Formula, Space group, System, Functional, Remark, Result
an O vacancy in amorphous InGaZnO4 of low density (5.53 g/cm³), -, "168-atom sample no. 1, Fermi level at the conduction band minimum, against ½O2", HSE06 (relaxed in HSE06), a learned potential made the glass; not checked against measurements, formation energy at the most stable site in charge state +2 2.51 eV; formation energy at the most stable site in charge state 0 2.53 eV
a single Ru adatom on Cu(111) with In in a quarter of its top layer, -, -, r2SCAN+rVV10, this method missed its lab check on metal adatoms; functionals disagree on its spin; the added element's arrangement is assumed, energy change on adsorbing an isolated atom on the surface (negative if bound) -4.163 eV
amorphous TiO2 with 4.1 OH per nm², -, "reaction O-[C6H11]* + Ru(EtCp)2 → O-Ru(EtCp)* + [C6H11]EtCp (Ru(EtCp)2 = bis(ethylcyclopentadienyl)ruthenium) at a full inhibitor layer of 3-hexyne (bound by hexyne + H* → C6H11*; 2.7 per nm²), less one molecule per cell,, 1.46 nm² cell, gas at 10 Pa", transition-state theory on HSE06-D3(BJ)//r2SCAN+rVV10, not checked against measurements; an unconfirmed saddle; one patch of a glass that a learned potential made; with estimated vibrations, "log10(r_net / s⁻¹) per site at 150 °C, competing reactions neglected -21.0; log10(r_net / s⁻¹) per site at 250 °C, competing reactions neglected -17.1; log10(r_net / s⁻¹) per site at 350 °C, competing reactions neglected -14.5"
the gas-phase dissociative ionization e⁻ + CH2CHO → CHCHO⁺ (rearranged) + H + 2 e⁻, -, parent molecule: vinoxy radical, CCSD(T)//ωB97X-D3(BJ), not checked against measurements, thermochemical threshold at 0 K 11.08 eV
elementary step AlHCl* + * → AlCl* + H* on Al₃Ti(110) with Al termination, -, -, harmonic transition-state theory on rev-vdW-DF2, this method missed its lab check on barriers, "log10(k_f/s⁻¹) at 200 °C 10.0; log10(k_f/s⁻¹) at 300 °C 10.6; log10(k_f/s⁻¹) at 400 °C 11.0; 300 °C reverse rate constant per site at unit coverages, log10(k/s⁻¹) 10.8"
bare Ru(0001) against SiOCH (modelled by methylated amorphous SiO₂ with 2.8 Si-CH₃ and 1.4 OH per nm²), -, "initial uptake of bis(ethylcyclopentadienyl)ruthenium after the inhibitor pentanenitrile (100 Pa; a layer with a one-molecule gap in each cell wherever it stays), precursor pressure of 10 Pa", transition-state theory on optB88-vdW//r2SCAN+rVV10 (no better than guessing on published processes), "r2SCAN+rVV10 missed its lab check on sticking probabilities; first steps on ideal surfaces, not a film's selectivity; one patch of a glass that a learned potential made; the slab may have a lower form; this approach missed its lab check on selectivity; uptake on Ru(0001) is rough; uptake on SiOCH may be too high", base-10 logarithm of the uptake rate on Ru(0001) relative to SiOCH at 350 °C 12.4
Al₇BN₈, Cm, "Znᵢ center, chemically ordered alloy", G0W0@r2SCAN + r2SCAN relaxation energies, a lower state may be missing; the guest may have taken a host atom's site; the host's gap may be too narrow; not converged with the cell's size; not checked against measurements, (1+/2+) double donor level above the valence band 3.20 eV; (0/1+) donor level above the valence band 3.66 eV
"Ru (0001), bare", -, "reaction [C5H7O2]* + HfCp2Cl2 → Cl* + [C5H7O2]Hf(C5H5)2Cl* (HfCp2Cl2 = dichlorobis(cyclopentadienyl)hafnium) at a full inhibitor layer of acetylacetone (enol) (bound by Hacac → C5H7O2* + ½ H2; 2.5 per nm²), 1.57 nm² surface unit cell, gas-phase pressure of 10 Pa", transition-state theory on r2SCAN+rVV10, not checked against measurements; an unconfirmed saddle; with estimated vibrations, "Arrhenius activation energy at 250 °C, relative to the adsorbed state 0.87 eV; log10(A / s⁻¹) for the reaction from the adsorbed state at 250 °C 11.6; log10(k/s⁻¹) from the adsorbed state at 250 °C 3.2; log10 of the backward rate constant (s⁻¹) at 250 °C -0.7; log10 of the one-way (forward) rate per site in s⁻¹ at 250 °C, with no reverse reaction -2.2"
tungsten monocarbide (WC), P6̄m2, "freestanding 0.51-nm-thick (101̄0)-oriented thin film, asymmetric slab of 4 atomic layers, C-terminated top surface, T = 300 K, transport along [0001]", PBEsol + non-self-consistent spin-orbit coupling on rescaled r2SCAN geometries, "not checked against measurements; functionals differ widely on its moments; run without spin, though it may be magnetic", width-normalized ballistic conductance at ΔE_F = -0.2 eV 7.51 G₀/nm; width-normalized ballistic conductance at ΔE_F = -0.1 eV 7.85 G₀/nm; width-normalized ballistic conductance at ΔE_F = +0.1 eV 7.36 G₀/nm; width-normalized ballistic conductance at ΔE_F = +0.2 eV 6.94 G₀/nm
Si(110)–H surface, -, "band of the Si-H stretch of SiH bonded to three Si (2 modes per cell) at the reacting site before the step H* + H* → H2(g) (at two bonded surface atoms (Si-H and Si-H)), A_cell = 1.3 nm²", PBEsol, "not checked against measurements; rough, from few k-points", "infrared intensity per cell, sum of the two in-plane polarizations 130 km/mol"
the gas-phase reaction Zn(iPr)2 + HF → Zn(iPr)F + C3H8, -, -, ωB97M-V//PBE0-D3(BJ), not checked against measurements; the barrier from the reactants' complex may be much higher, "enthalpy of activation at 298 K (one step, relative to separated reactants) 31.1 kJ mol⁻¹; G_TS − ΣG(separated reactants) at 298 K and 1 bar, one step 71 kJ mol⁻¹; G_TS − ΣG(separated reactants) at 500 K and 1 bar, one step 100 kJ mol⁻¹; G_TS − ΣG(separated reactants) at 700 K and 1 bar, one step 129 kJ mol⁻¹"
SiBr₄ + CH₃OH → SiBr₃OCH₃ + HBr protolysis transition state in the gas phase, -, on the S = 0 spin surface, ωB97X-D3(BJ), -, imaginary-mode wavenumber (magnitude) 165 cm-1; Hirshfeld partial charge summed over the first reactant's atoms -0.24 e
amorphous Si₃N₄ surface with 4.3 NH₂ nm⁻² and 4.3 NH nm⁻², -, "reaction Mo(cht)(CO)3 → Mo(cht)(CO)2* + CO (Mo(cht)(CO)3 = tricarbonyl(cycloheptatriene)molybdenum), slab cell with a surface area of 1.16 nm²", r2SCAN+rVV10, its edge-sharing tetrahedra may be unusually reactive; one patch of a glass that a learned potential made; the slab has a lower form, final-state (FS) bond length of the new Mo–N bond 2.28 Å
α-aluminium oxide, -, Nb_Al center, HSE06, -, "distance between Nb and its nearest neighbor O in the +2 charge state 1.88 Å; Nb off-site displacement, q = +2 0.06 Å; distance between Nb and its nearest neighbor O in the +1 charge state 1.90 Å; Nb off-site displacement, q = +1 0.08 Å; distance between Nb and its nearest neighbor O in the 0 charge state 2.03 Å; Nb off-site displacement, q = 0 0.08 Å"
Sc at the fcc Ir Σ5 (210)[001] symmetric tilt GB, -, solute coverage of one atom per 0.83 nm², RPBE, only its sign in r2SCAN was checked against measurements; the fracture surfaces are metastable, "Rice-Wang change in cleavage work per impurity atom (negative when embrittling), impurity at its minimum-energy site on either cleaved surface -0.47 eV"
surface decomposition of MoOBr₃* to MoBr₃* + O* on the Si termination of tetragonal-phase MoSi₂(112), -, -, r2SCAN+rVV10//rev-vdW-DF2, this method puts whole depositions too far uphill, "reaction energy E_rxn, non-interacting separate adsorbates -0.75 eV"
"In-Ga-Zn oxide (amorphous, 2:2:1 metal atomic ratio)", -, "O atom (bonded to 3 In; 3.28 Å from the defect) at interstitial H (charge -1; as H on metal; nearest metals Ga at 1.8 Å, In at 1.9 Å, Ga at 2.8 Å, In at 3.1 Å and In at 3.3 Å)", HSE06 on r2SCAN geometries, such values missed their lab check; a learned potential made the glass; usually not the lowest form at this charge, NQCC C_Q for ¹⁷O 4.59 MHz
gas-phase dissociative ionization e⁻ + Hacac → CH3C(O)CHC(CH2)OH⁺ (rearranged) + H + 2 e⁻, -, parent molecule: acetylacetone (enol), B2GP-PLYP-D3(BJ)//ωB97X-D3(BJ), this method's mean absolute error is over its lab check's limit, thermochemical threshold at 0 K 12.36 eV
gas-phase EI fragmentation WFCl₄ + e⁻ → [WCl₄]⁺ + F + 2e⁻, -, -, r2SCAN-D4//ωB97X-D3(BJ), not checked against measurements, thermochemical threshold at 0 K 12.46 eV
amorphous SiO₂ bearing 4.1 OH groups per square nanometer, -, "surface O atom (bonded to Si, and to Si of the adsorbate; 0.4 Å below the adsorbate-free surface's top heavy atom) beside the adsorbed product of the step O-H* + SiMe2(NMe2)2 → O-SiMe2(NMe2)* + HNMe2, coverage = 0.69/nm2", PBEsol ΔSCF on r2SCAN+rVV10 geometries, "its lab check passed, but had no case like this; one small patch, and a learned potential made the glass; the surface is metastable, as it has a lower form; the product may have lower forms", "O 1s BE (vs. E_vac of the adsorbate-free surface, one-point calibration to experiment) 537.91 eV; XPS chemical shift of O 1s from the substrate component -0.25 eV"
oxygen vacancy near the a-HfO₂/a-InGaZn₄O₇ interface, -, "site with 1 Ga and 2 Zn neighbors in amorphous InGaZn₄O₇, 4.0 Å away from interface 2", HSE06, one site in one model; one charge is only metastable; the glass itself may hold the carrier; includes a wider rearrangement of the stack; not converged with the cell's size; a lower structure may be missing; this method missed its lab check, +2/+1 trap level above the valence band edge of amorphous InGaZn₄O₇ 3.21 eV; CTL (+2/+1) depth below the a-InGaZn₄O₇ CBM -0.73 eV; +2/+1 trap level above the valence band edge of amorphous HfO₂ 3.23 eV; CTL (+2/+1) depth below the a-HfO₂ CBM 2.32 eV; +2/0 trap level above the valence band edge of amorphous InGaZn₄O₇ 2.70 eV; CTL (+2/0) depth below the a-InGaZn₄O₇ CBM -0.23 eV
an O vacancy in amorphous In-Ga-Zn oxide (In:Ga:Zn = 1:3:2), -, mean over O sites bonded to 3 Ga + 1 Zn, r2SCAN, a learned potential made the glass; not checked against measurements, site energy relative to the O-site mean in charge state +2 -0.35 eV
Mo, Im-3m, "interstitial C, 108-site supercell", r2SCAN, not checked against measurements, "energy gain over off-centre carbon on a vacant molybdenum site, with any replaced atom transferred to the bulk 1.43 eV"
fluorite PtAl₂(110) slab carrying one H adatom per surface supercell, -, surface cell area 148 Å², PBEsol+SOC + Boltzmann transport, the same calculation in r2SCAN missed its lab check on pure metals, "1 − p, with p the Fuchs specularity parameter (0 for specular reflection) 0.470; current-direction-averaged slope of film resistivity versus inverse thickness per surface, thick-film limit 7.25 μΩ cm nm; Δρ·d per surface, thick-film limit, I ∥ [11̄0] 6.34 μΩ cm nm; Δρ·d per surface, thick-film limit, I ∥ [001] 8.17 μΩ cm nm; σ_diff per defect 18.8 Å²; defect contribution to resistivity times film thickness, relative to the clean surface and normalized to 1 defect/nm² 2.90 μΩ cm nm"